Computed values

Crystal & Symmetry & System & experiment & Theory & Result \\
\hline
Pa2Mo3Si4 & P21/c & - & - & r²SCAN & density 9.38 g/cm³; energy above competing phases -89 meV/atom; cohesive energy 5.91 eV/atom; states at Fermi level 0.75 per eV per atom \\
CuMn2O4 (copper manganite) & #88 & - & - & r2SCAN+U & largest atomic moment 3.32 μB; size of the spin polarisation at Fermi level 100 %; lead of parallel spins over the best other order 19.9 meV per magnetic atom \\
Ra2GdWO6 & #225 & - & - & r2SCAN+U & volume 15.7 Å³/atom \\
Li5AlS4 & #121 & - & - & PBE & density 1.81 g/cm³; cohesive energy 3.63 eV/atom \\
KSnSb & #186 & - & - & PBE & density 4.09 g/cm³; energy above competing phases -39 meV/atom; cohesive energy 2.59 eV/atom \\
tetragonal barium gadolinium tantalate & - & - & - & PBE & calculated band gap 3.40 eV \\
antiperovskite Co3SnC & #221 & - & - & PBEsol & volume 10.9 Å³/atom \\
h-YMO & #185 & double counting: following, kelvin: 600 & - & PBEsol+DMFT at 600 K & magnetic ions' share of the states at the poorer edge of the gap by DMFT, taken as 0 if there is no gap or a wide band sets it 65 % \\
Ba2LaNbO6 & C2/m & - & - & HSE06 & calculated least direct gap 4.72 eV; density 6.23 g/cm³; energy above competing phases 3 meV/atom \\
ReFe2Be20 & Fd-3m & - & - & r²SCAN & formation energy -0.06 eV/atom \\
LuAu & #62 & - & - & r²SCAN & shear modulus 28 GPa; Young's modulus 78 GPa \\
VFeCoBe & R-3m & - & - & r²SCAN & density 7.23 g/cm³; cohesive energy 4.64 eV/atom \\
Cs2BeCl4 & #11 & - & - & HSE06 & calculated least direct gap 6.64 eV \\
CaPdAs & #187 & non-spin-polarized & - & r²SCAN & volume 21.2 Å³/atom \\
Th2(CN2)N2 & #2 & - & - & r2SCAN+rVV10 & formation energy -1.47 eV/atom \\
MnHf(BO3)2 & C2 & - & - & r2SCAN+U & density 5.63 g/cm³; energy above competing phases 38 meV/atom \\
Cs3V2F9 & Ama2 & - & - & r2SCAN+U & volume 19.9 Å³/atom \\
Na2RuTaO6 & P21/c & - & - & r2SCAN+rVV10 & largest atomic moment 1.45 μB; magnetisation 0.00 T; lead of parallel spins over the best other order -120 meV per magnetic atom \\
BaZrF6 (barium hexafluorozirconate) & #225 & - & - & r²SCAN & formation energy -4.11 eV/atom \\
Zr3I5Cl & #11 & - & - & r2SCAN+rVV10 & formation energy -1.18 eV/atom \\
LaCuOS (lanthanum copper oxysulfide) & #129 & - & density = 6.14 g/cm³ (measured density) & PBE & density 6.08 g/cm³; energy above competing phases -12 meV/atom; cohesive energy 5.53 eV/atom \\
RbInSnI6 & Imma & - & - & r2SCAN+rVV10 & net magnetic moment 0.00 μB/atom \\
BaZnO2 (barium zincate) & #152 & - & - & HSE06 & calculated least direct gap 3.99 eV; density 5.79 g/cm³; energy above competing phases -16 meV/atom \\
BiMg2AlO6 & C2/m & - & - & r²SCAN & net magnetic moment 0.00 μB/atom \\
Ba4CuO5 & #11 & - & - & r²SCAN & net magnetic moment 0.00 μB/atom \\
Zr2Ti2MoCu & #123 & - & - & r²SCAN & net magnetic moment 0.00 μB/atom \\
MnPa2O6 & #71 & - & - & r2SCAN+rVV10 & volume 12.4 Å³/atom \\
WO3 & R3 & - & - & r2SCAN+rVV10 & net magnetic moment 0.00 μB/atom \\
MgPd2Al & #225 & - & - & PBE & density 7.20 g/cm³; cohesive energy 3.91 eV/atom; states at Fermi level 0.38 per eV per atom \\
WFeB & #189 & - & - & PBE & density 13.21 g/cm³; energy above competing phases 17 meV/atom; cohesive energy 6.88 eV/atom; states at Fermi level 0.44 per eV per atom \\
Be2SiC2 & P-4m2 & - & - & HSE06 & calculated least direct gap 1.80 eV \\
HfPd3 & P63/mmc & - & - & PBE & volume 16.2 Å³/atom \\